Formula & Symmetry & System & Theory & Result \\
\hline
Er3Rh3Ga8(0 0 1) & Immm, #71 & - & DFT-r2SCAN & surface energy σ 1.23 J m⁻² \\
MnP-type WP(1 0 1) & - & - & RPBE & ΔE_O (RPBE) -0.71 eV; RPBE adsorption energy of CO -1.57 eV; E_ads(O) − E_ads(CO) (RPBE) 0.86 eV \\
Ac6NpO12(0001) & R-3, #148 & - & DFT-r2SCAN & surface energy σ 0.68 J m⁻² \\
Ca3PdV12O32 & P-1, #2 & - & DFT-HSE06 & heat of formation -2.50 eV per atom \\
Cu2MgSiS4 & Pmn21 & - & the study of doping limits (r2SCAN, against HSE06's band edges) & E_CBM − E_pin for n-type doping 1.94 eV; p-type doping limit above the VBM 0.21 eV \\
Cu(IO3)2 & P21 & (11-1) surface & r2SCAN+U & surface energy σ 0.49 J m⁻² \\
Sc8CN3 & R-3m & - & DFT-r2SCAN & elongation of the equilibrium crystal habit 1; equilibrium crystal shape (ECS) flatness 1.132; average surface energy of the equilibrium crystal shape 1.33 J m⁻²; nanoparticle formation energy (size 5 nm) -1.028 eV per atom \\
LaPO & P21/m, #11 & - & DFT-r2SCAN & mass per unit volume 4.91 g/cm^3; formation energy with respect to competing phases 47 meV/atom; cohesive energy per atom 5.90 eV per atom \\
ordered Cd0.8Zn0.2S & R3m, #160 & K on the Cd site (K_Cd) & the study of a defect (r2SCAN, against HSE06's band edges, with one trapped carrier's self-interaction removed) & defect formation energy at mid-gap under the most favorable growth conditions 1.71 eV \\
Cd2As2O7 & C2/c, #15 & - & DFT-r2SCAN & bulk elastic modulus 101 GPa \\
CuInGeSe4 & I-4, #82 & - & DFT-r2SCAN & volume 25.7 A^3/atom \\
BaSn3S4 & Pm, #6 & - & DFT-r2SCAN & net spin moment 0.00 μ_B/atom \\
Ta2Be3(0 4 1) & Cmcm, #63 & - & DFT-r2SCAN & work function Φ 5.03 eV \\
KGe3As3 & Pnma & - & DFT-r2SCAN & ε_static (point-charge screening) 11.3 \\
BaCu2Ga & R-3m & (10-17) surface & DFT-PBEsol & surface energy σ 0.87 J m⁻² \\
β-GaSe & P63/mmc & - & r2SCAN+rVV10 & elongation of the equilibrium crystal habit 1; equilibrium crystal shape (ECS) flatness 5.67; percentage area of the main crystallographic form in the equilibrium habit 72 %; average surface energy of the equilibrium crystal shape 0.30 J m⁻²; nanoparticle formation energy (size 5 nm) -0.584 eV per atom; particle sphericity from the Wulff construction 0.60 \\